{"formula": "Si2CGe", "sg": "P3m1", "case": "(11-20) surface, t_film = 3.5 Å", "xc": "DFT-PBEsol", "electron affinity χ [eV]": 4.5}
{"formula": "GeSiO4", "sg": "Pmn21", "case": "(010) surface, 8.7 Å film", "xc": "PBE+D3(BJ)", "electron affinity χ [eV]": 5.1}
{"formula": "fluorite-type SrF2", "case": "(111) surface, t_film = 13.3 Å", "xc": "DFT-PBEsol", "electron affinity χ [eV]": 1.3}
{"formula": "Mo4S6TeSe", "case": "sheet", "xc": "DFT-r2SCAN", "remark": "doubtful", "electron affinity χ [eV]": 4.4}
{"formula": "ordered InTe0.5S0.5", "case": "2D sheet", "xc": "DFT-PBEsol", "remark": "doubtful", "electron affinity χ [eV]": 4.0}
{"formula": "BAlN2", "case": "slab cut parallel to the (11-20) plane, approximately 9 Å thick, indexed in the ordered unit cell, with Sb on the outermost Al sites", "xc": "DFT-PBEsol", "electron affinity χ [eV]": 1.9}
{"formula": "Bi2Sb2Se3Te3", "sg": "Pm", "case": "2D sheet, 1 layer thick", "xc": "HSE06@PBE", "remark": "doubtful", "electron affinity χ [eV]": 4.1}
{"formula": "Zn3CdS2Se2", "sg": "P3m1", "case": "(11-20) surface, t_film = 10.0 Å", "xc": "DFT-PBE", "electron affinity χ [eV]": 4.0}
{"formula": "ordered Sc0.8In0.2N", "sg": "Immm", "case": "(010) surface, t_film = 9.0 Å", "xc": "DFT-PBEsol", "electron affinity χ [eV]": 3.3}
{"formula": "PtSe2", "case": "2D sheet", "xc": "DFT-HSE06", "electron affinity χ [eV]": 4.2}
{"formula": "Pb2ZrTiO6", "sg": "Amm2", "case": "(010) surface, 8.0 Å film", "xc": "DFT (LDA)", "electron affinity χ [eV]": 3.2}
{"formula": "ordered Sc0.75Al0.25N", "sg": "C2/m", "case": "(010) surface, t_film = 6.2 Å", "xc": "HSE03", "remark": "doubtful: the cells may differ in a second way, such as a distortion that only some of them made, so their differences needn't come from the stated change", "electron affinity χ [eV]": 2.0}
{"formula": "SnPbS2", "sg": "Amm2", "case": "(010) surface, t_film = 10.2 Å", "xc": "DFT-PBEsol", "electron affinity χ [eV]": 4.0}
{"formula": "lonsdaleite Ge", "case": "(11-20) surface, hydrogen-terminated film, 10.0 Å thick", "xc": "DFT-PBEsol", "electron affinity χ [eV]": 3.4}
{"formula": "ordered PbTe0.5Se0.5", "case": "2D sheet", "xc": "rev-vdW-DF2", "electron affinity χ [eV]": 3.4}
{"formula": "Mo2W2S5Se3", "sg": "Cm", "case": "2D sheet, 1 layer thick", "xc": "DFT-PBE", "remark": "doubtful", "electron affinity χ [eV]": 3.7}